Simulation summary

crystal  symmetry  system  functional  remark  result
Rh$_{2}$In$_{2}$Sn  -  thin film exposing the (10$\bar{1}$0) face, roughly 8 angstroms thick, using the ordered phase's crystallographic axes, outermost indium atoms replaced by lead  HSEsol+SOC  -  near-Fermi-level density of states (DOS, window half-width ≈ 0.2 eV) 0.383 states/eV per atom
MgPtIn  -  (100) film, about 14 Å thick  DFT-PBEsol  -  near-Fermi-level density of states (DOS, window half-width ≈ 0.2 eV) 0.278 states/eV per atom
TaNb$_{3}$C$_{2}$N$_{2}$  P$\bar{6}$m2  -  r2SCAN+SOC  -  near-Fermi-level density of states (DOS, window half-width ≈ 0.2 eV) 0.390 states/eV per atom
PuOs2Si2  I4/mmm  (100) surface, 6.1 Å film  DFT-PBEsol  -  near-Fermi-level density of states (DOS, window half-width ≈ 0.2 eV) 2.321 states/eV per atom; spin polarization near the Fermi level 73.39 %; largest on-site spin moment 5.031 μ_B
YScZnIn(110) surface  F$\bar{4}$3m  slab thickness = 7.5 Å  r2SCAN+rVV10  -  near-Fermi-level density of states (DOS, window half-width ≈ 0.2 eV) 0.940 states/eV per atom
RuPt$_{3}$  -  thin film exposing the (110) face, approximately 10 Å thick, {100} in cubic notation  DFT-HSE06  -  near-Fermi-level density of states (DOS, window half-width ≈ 0.2 eV) 0.786 states/eV per atom
CdSb2  P-3m1  (0001) surface, 5.5 Å film  DFT-HSE06  doubtful  near-Fermi-level density of states (DOS, window half-width ≈ 0.2 eV) 0.610 states/eV per atom
Y3FeAl3Sn2  P-62m  (10-10) surface, 18.6 Å film  DFT-HSE06  -  near-Fermi-level density of states (DOS, window half-width ≈ 0.2 eV) 0.243 states/eV per atom
V$_{6}$Mo  C2/m  -  DFT (LDA)  -  near-Fermi-level density of states (DOS, window half-width ≈ 0.2 eV) 1.505 states/eV per atom
Fe6ZrGe4  R-3m  (0001) surface, 13.1 Å film  DFT (LDA)  not the ground state  near-Fermi-level density of states (DOS, window half-width ≈ 0.2 eV) 0.874 states/eV per atom; spin polarization near the Fermi level -15.71 %; largest on-site spin moment 2.664 μ_B
Hf$_{2}$MoIn  P4/mmm  -  DFT-r2SCAN  -  near-Fermi-level density of states (DOS, window half-width ≈ 0.2 eV) 0.505 states/eV per atom; average electron speed at the Fermi level 4.477 10⁵ m/s
Rh$_{4}$Al(110) surface  I4/m  slab thickness = 16.9 Å  HISS  -  near-Fermi-level density of states (DOS, window half-width ≈ 0.2 eV) 0.495 states/eV per atom
LaRh$_{2}$Si$_{2}$N  I4/mmm  -  DFT-HSE06  -  near-Fermi-level density of states (DOS, window half-width ≈ 0.2 eV) 0.267 states/eV per atom
SrAu$_{2}$Ga$_{2}$Sn  P$\bar{3}$m1  -  DFT-PBEsol  -  near-Fermi-level density of states (DOS, window half-width ≈ 0.2 eV) 0.365 states/eV per atom
Y2PdGa  Fm-3m  (110) surface, 7.4 Å film  DFT-PBEsol  -  near-Fermi-level density of states (DOS, window half-width ≈ 0.2 eV) 0.787 states/eV per atom
RuRhZnSn(110) surface  F$\bar{4}$3m  slab thickness = 8.7 Å  DFT (LDA)  doubtful  near-Fermi-level density of states (DOS, window half-width ≈ 0.2 eV) 0.694 states/eV per atom